First-principles data

* La3BN3 (P4/mmm), (100) surface: DFT-PBEsol surface formation energy 1.04 J/m²
* AlTiSbO6 (Pnc2, #30): hybrid DFT (HSE06) calculated E_gap 4.04 eV
* TcO(PO4) (P4/n), (001) surface: DFT (r2SCAN) surface formation energy 0.06 J/m²
* Y5In4 (Pnma, #62): DFT (r2SCAN) ρ_calc 5.80 g/cm³, decomposition energy ΔEd (compound minus competing phases) 8 meV per atom, atomisation energy per atom 3.95 eV atom⁻¹, Fermi-level density of states 0.79 per eV per atom
* GaSiTe (R-3m): hybrid DFT (HSE06) calculated minimum direct band gap 1.63 eV, calculated band gap with SOC 1.08 eV
* (213) AgCuI2 surface (I-42d, #122): r2SCAN+rVV10 surface formation energy 0.25 J/m²
* Zn2TiGeO6 (R3): hybrid DFT (HSE06) calculated E_gap 4.51 eV
* In2Zr6P3Se6 (P6_3/m, #176): DFT (r2SCAN) formation enthalpy -1.40 eV atom⁻¹
* Th2Te3 (I4/mmm, #139): rev-vdW-DF2 formation enthalpy -1.12 eV atom⁻¹
* Ca15Ge8SiO32 (P1, #1), V_Ge⁰ defect, Ge-rich conditions: DFT (r2SCAN) energy of formation 0.17 eV
* Y2MgSe4 (Fd-3m), (310) surface: DFT (r2SCAN) surface formation energy 0.65 J/m²
* SrZn3O4 (Cmc2_1, #36): r2SCAN+rVV10 mean atomic volume 13.1 Å3/atom
* ZnSbSe2S (P-3m1, #164): r2SCAN+rVV10 mean atomic volume 24.3 Å3/atom
* KCu3O4 (P4/mmm, #123): r2SCAN+U calculated minimum direct band gap 1.43 eV
* Zr3Si2As4 (Pnma, #62): DFT (r2SCAN) formation enthalpy -0.88 eV atom⁻¹
* (100) Zr3NbO surface (Pm-3m, #221): DFT (r2SCAN) surface formation energy 1.73 J/m²